Calculated properties

Within PBEsol, the (100) facet of Zr$_5$FePt$_2$ (space group Pbam, no. 55) (3.6 Å slab) is found to have a surface energy σ of 1.62 J/m^2.
Within PBEsol, the (001) facet of LaZnAl (space group C2/m, no. 12) (10.9 Å slab) is found to have a surface energy σ of 0.88 J/m^2.
The (100) facet of TaPd$_8$ (space group I4/mmm, no. 139) (8.2 Å slab) was studied in BLYP (remark: doubtful: it includes the strain energy of another functional's geometry), where its surface energy σ equals 1.25 J/m^2.
Within SevenNet-l3i5 (machine-learned potential), the (0001) facet of Bi$_2$S$_3$ (space group R$\bar{3}$c, no. 167) (6.2 Å slab) is found to have a surface energy σ of 0.27 J/m^2.
Within r2SCAN, the (11-20) surface of Y2PTe (space group P63/mmc) (10.1 Å film) is found to have a surface energy σ of 1.15 J/m^2.
Within r2SCAN, the (100) facet of Ba$_2$CdB$_2$O$_6$ (space group C2/m, no. 12) (4.2 Å slab) is found to have a surface energy σ of 0.86 J/m^2.
Within LDA, the (0001) facet of Y$_3$Co$_2$ (space group P$\bar{3}$m1, no. 164) (11.6 Å slab) (remark: doubtful: it includes the strain energy of another functional's geometry) is found to have a surface energy σ of 0.93 J/m^2.
Within r2SCAN+D3(BJ)-ATM, the (11-20) surface of ZnAlPS (space group R3m) (5.7 Å film) is found to have a surface energy σ of 0.96 J/m^2.